Computed values

Crystal	Symmetry	Theory	Result
orthorhombic InB$_3$N$_4$	Amm2	MS2	electron effective mass m* 0.78 m0
monoclinic Pb$_3$SnS$_4$	C2/c	r²SCAN	formation energy -0.60 eV per atom